First-principles data

r2SCAN+rVV10 on rev-vdW-DF2 geometries gives an ordered monolayer of the amine C18H39N (R-NH2 → RNH2*, R = octadecyl) on bare Co(0001) (4.76 molecules per nm², 1 per cell) (remark: this kind of calculation missed its lab check; such changes were mostly too negative) a change in work function after coating (Δφ) of -3.06 eV.
r²SCAN gives an In atom (neighbours O at 2.00, 2.07, 2.11, 2.23 and 2.24 Å; nearest metal In at 3.18 Å; 3.2 Å from the defect) at interstitial H (charge 0; as H on metal; nearest metals Zn at 1.7 Å, Zn at 1.8 Å, Zn at 2.8 Å, Zn at 2.9 Å and In at 2.9 Å) in amorphous In-Zn-O with In:Zn = 1:3 (remark: a learned potential made the glass; the structure isn't a minimum in HSE06; this form is never the stable one in HSE06) a local s spin magnetization inside the PAW sphere of -0.001 electrons, an atomic p spin population (PAW sphere) of -0.001 electrons and a n_d↑ − n_d↓ in the atom's PAW sphere of 0.000 electrons.